GGA-PBEsol predicts that a neutral Si vacancy (site 1 of 14) in GeSi7 in P1 (32-atom cell) has a mean outward relaxation of the nearest neighbours around the defect of -0.213 angstrom and a largest host-atom relaxation distance of 0.396 angstrom. r²SCAN predicts that V_Te^{0} (site 2 of 2) in Bi2La6AsTe3 in P-1 (36-atom host supercell) has a mean outward relaxation of the nearest neighbours around the defect of -0.006 angstrom and a largest host-atom relaxation distance of 0.040 angstrom. r²SCAN predicts that V_S^{0} (site 5 of 6) in ordered Hg0.5Zn0.5S in Pm (24-atom host supercell) has a mean outward relaxation of the nearest neighbours around the defect of -0.329 angstrom and a largest host-atom relaxation distance of 0.654 angstrom. r²SCAN predicts that V_Ge^{0} in RuTaGe in P-6m2 (36-atom host supercell) has a mean outward relaxation of the nearest neighbours around the defect of -0.102 angstrom and a largest host-atom relaxation distance of 0.102 angstrom.